Calculated properties

Sc/Mo co-substituted Pca2₁ HfO2 (Sc on 12.5% of cation sites, Mo on 6.25% of cation sites), zero stress, single Hf26Sc4Mo2O64 SQS, homogeneous polarization switching via the tetragonal phase by HSE06 on r2SCAN+rVV10 geometries (remark: the tetragonal structure is distorted) => computed band gap (at the transition state) 3.31 eV
t-phase HfO2 (P42/nmc) with 6.25% Nd (cation-site basis) and 1.56% compensating O vacancies (O-site basis), in-plane lattice fixed to the polar phase's (001) plane at 0% biaxial strain, most stable orientation of this phase, one Hf30Nd2O63 special quasirandom structure by HSE06 on r2SCAN+rVV10 geometries (remark: not checked against measurements; the tetragonal cell is distorted, and is tetragonal only on average; 4f levels left out) => computed band gap (counting any defect levels) 5.62 eV
Zn-Zr co-doped wurtzite AlN with 8.33% Zn and 8.33% Zr on the cation sites, (0001) epitaxial film, +1% biaxial strain, alloy modeled by one Al40Zn4Zr4N48 SQS, polarization reversal of 48 formula units along the lowest path found without constraints by HSE06 on r2SCAN+rVV10 geometries => computed band gap (at the transition state) 2.93 eV
(Y,Ti):HfO2, tetragonal P42/nmc, 12.5% Y plus 6.25% Ti cation-site substitution with compensating vacancies on 3.12% of O sites, fully relaxed, single Hf26Y4Ti2O62 SQS by HSE06 on r2SCAN+rVV10 geometries (remark: not checked against measurements; the tetragonal cell is distorted, and is tetragonal only on average) => computed band gap (counting any defect levels) 4.94 eV
an α-In2Se3-type monolayer of Al2SSe2 (Se-Al-S-Al-Se from the bottom), relaxed from a polar start, fourfold metal below and sixfold above by LDA (remark: not checked against measurements) => computed band gap 1.49 eV
Na-In co-doped wurtzite ZnO with 25% Na and 25% In on the cation sites, fully relaxed, single Zn24Na12In12O48 SQS by HSE06 on r2SCAN+rVV10 geometries (remark: this method missed its lab check) => computed band gap (counting any defect levels) 1.72 eV
wurtzite-type Zn0.67Mg0.33O containing Ti at 4.17% of cation sites and charge-balancing cation vacancies at 4.17% of cation sites, 0 GPa, one Zn28Mg16Ti2O48 quasirandom supercell, lowest of the unconstrained ferroelectric switching paths found, 48 formula units by HSE06 on r2SCAN+rVV10 geometries => computed band gap (at the transition state) 3.58 eV
R-type MoSi2N4 bilayer with AbBcBbA BcCaCcB stacking, ε_biaxial = +2%, registry given bottom first, anions in caps by HSE06 on r2SCAN+rVV10 geometries (remark: not checked against measurements) => computed band gap 1.74 eV
polar orthorhombic (space group No. 29) Hf0.5Zr0.5O2 with Sr on 3.12% of cation sites, compensating V_O on 1.56% and uncompensated V_O on 1.56% of O sites, zero pressure, single Zr16Hf15SrO62 SQS realization, uniform (no nucleation or domain walls) switching via Pbcm with through-plane O displacement past the cations by HSE06 on r2SCAN+rVV10 geometries => computed band gap (at the transition state) 2.04 eV
α-PbO2-like TiO2 with Ce occupying 1 of the Ti sites in 16 formula units, C2, fully optimized at zero pressure by HSE06 on r2SCAN+rVV10 geometries (remark: not checked against measurements; the α-PbO2-type cell's phonons weren't tested) => computed band gap 3.95 eV
polar o-Hf0.5Zr0.5O2 with 3.12% of the cations replaced by Sr and 1.56% of the O sites left vacant as compensation, film orientation (111), biaxial strain 0%, one Zr16Hf15SrO63 SQS, switching path: uniform, via tetragonal by HSE06 on r2SCAN+rVV10 geometries => computed band gap (at the transition state) 5.43 eV
antipolar orthorhombic Pbca ZrO2 with a gallium cation fraction of 6.25% and a compensating oxygen-vacancy concentration of 1.56% of O sites, in-plane lattice fixed to the polar phase's (111) plane at +1% biaxial strain, most stable orientation of this phase, one Zr30Ga2O63 special quasirandom structure by PBEsol (remark: not checked against measurements) => computed band gap (counting any defect levels) 3.61 eV
antipolar orthorhombic Pbca Hf0.5Zr0.5O2 with an aluminum cation fraction of 12.5% and a compensating oxygen-vacancy concentration of 3.12% of O sites, in-plane lattice fixed to the polar phase's (111) plane at -2% biaxial strain, most stable orientation of this phase, one Hf14Zr14Al4O62 special quasirandom structure by r2SCAN+rVV10 (remark: not checked against measurements) => computed band gap (counting any defect levels) 4.28 eV
anatase TiO2 with 1 Dy for Ti and 1 interstitial H in 16 formula units, lowest arrangement found, stress-free, space group P1 by LDA (remark: not checked against measurements; 4f levels left out) => computed band gap 2.18 eV
polar orthorhombic (Pca21) HfO2 with Sr on 6.25% of the cation sites and compensating vacancies on 3.12% of the O sites, (001) film at 0% biaxial strain, one quasi-random Hf30Sr2O62 cell by r²SCAN (remark: not checked against measurements) => computed band gap (counting any defect levels) 4.14 eV
polar orthorhombic (Pca21) ZrO2 with S on 1.56% of the anion sites, σ = 0, Zr32O63S supercell by HSE06 (remark: not checked against measurements) => computed band gap (counting any defect levels) 4.51 eV